Calculated properties

r2SCAN gives hR6-calcium disilicide (relaxed using the r2SCAN functional) a ballistic-limit conductance per cross-sectional area, current crossing the (0001) plane of 0.100 ×10¹⁵ S/m², a ballistic-limit conductance per cross-sectional area, current crossing the (101̄0) plane of 0.180 ×10¹⁵ S/m², a ballistic-limit conductance per cross-sectional area, current crossing the (112̄0) plane of 0.179 ×10¹⁵ S/m² and a ballistic-limit conductance per cross-sectional area, current crossing the (101̄1) plane of 0.181 ×10¹⁵ S/m².

LAK predicts that ThSi2-type yttrium disilicide (relaxed using the r2SCAN functional) has a ballistic-limit conductance per cross-sectional area, current crossing the (001) plane of 0.653 ×10¹⁵ S/m², a ballistic-limit conductance per cross-sectional area, current crossing the (100) plane of 0.524 ×10¹⁵ S/m², a ballistic-limit conductance per cross-sectional area, current crossing the (110) plane of 0.558 ×10¹⁵ S/m², a ballistic-limit conductance per cross-sectional area, current crossing the (101) plane of 0.540 ×10¹⁵ S/m² and a ballistic-limit conductance per cross-sectional area, current crossing the (111) plane of 0.565 ×10¹⁵ S/m².

LAK gives RuTaTe₄ (#31) (r2SCAN-relaxed structure, a < b < c) (remark: without dispersion, so weakly bound layers or chains may lie too far apart) a ballistic-limit conductance per cross-sectional area, current crossing the (111) plane of 0.243 ×10¹⁵ S/m².

HSE06 gives beta1-ZnPd (remark: not checked against measurements) a ballistic-limit conductance per cross-sectional area, current crossing the (001) plane of 0.919 ×10¹⁵ S/m², a ballistic-limit conductance per cross-sectional area, current crossing the (100) plane of 0.613 ×10¹⁵ S/m², a ballistic-limit conductance per cross-sectional area, current crossing the (110) plane of 0.521 ×10¹⁵ S/m², a ballistic-limit conductance per cross-sectional area, current crossing the (101) plane of 0.693 ×10¹⁵ S/m², a ballistic-limit conductance per cross-sectional area, current crossing the (111) plane of 0.655 ×10¹⁵ S/m² and a mean ballistic G/A, averaged over all planes of 0.677 ×10¹⁵ S/m².

RPBE predicts that ε-InNi (#191) (remark: not checked against measurements) has a ballistic-limit conductance per cross-sectional area, current crossing the (0001) plane of 0.883 ×10¹⁵ S/m², a ballistic-limit conductance per cross-sectional area, current crossing the (101̄0) plane of 0.322 ×10¹⁵ S/m², a ballistic-limit conductance per cross-sectional area, current crossing the (112̄0) plane of 0.325 ×10¹⁵ S/m², a ballistic-limit conductance per cross-sectional area, current crossing the (101̄1) plane of 0.685 ×10¹⁵ S/m² and a mean ballistic G/A, averaged over all planes of 0.547 ×10¹⁵ S/m².

PBEsol predicts that L12 AgPt₃ (remark: not checked against measurements) has a ballistic-limit conductance per cross-sectional area, current crossing the (001) plane of 1.11 ×10¹⁵ S/m², a ballistic-limit conductance per cross-sectional area, current crossing the (110) plane of 1.10 ×10¹⁵ S/m², a ballistic-limit conductance per cross-sectional area, current crossing the (111) plane of 1.08 ×10¹⁵ S/m² and a mean ballistic G/A, averaged over all planes of 1.11 ×10¹⁵ S/m².

LAK predicts that IrTi (#123) (relaxed using the r2SCAN functional) (remark: the lattice has imaginary phonons at 295 K in one or more functionals) has a ballistic-limit conductance per cross-sectional area, current crossing the (001) plane of 1.15 ×10¹⁵ S/m², a ballistic-limit conductance per cross-sectional area, current crossing the (100) plane of 0.836 ×10¹⁵ S/m², a ballistic-limit conductance per cross-sectional area, current crossing the (110) plane of 0.858 ×10¹⁵ S/m², a ballistic-limit conductance per cross-sectional area, current crossing the (101) plane of 1.08 ×10¹⁵ S/m² and a ballistic-limit conductance per cross-sectional area, current crossing the (111) plane of 1.03 ×10¹⁵ S/m².

PBEsol predicts that Ti₃LiS₆ (#164) (relaxed using the r2SCAN functional) (remark: without dispersion, so weakly bound layers or chains may lie too far apart) has a ballistic-limit conductance per cross-sectional area, current crossing the (0001) plane of 0.0535 ×10¹⁵ S/m², a ballistic-limit conductance per cross-sectional area, current crossing the (101̄0) plane of 0.313 ×10¹⁵ S/m², a ballistic-limit conductance per cross-sectional area, current crossing the (112̄0) plane of 0.316 ×10¹⁵ S/m² and a ballistic-limit conductance per cross-sectional area, current crossing the (101̄1) plane of 0.308 ×10¹⁵ S/m².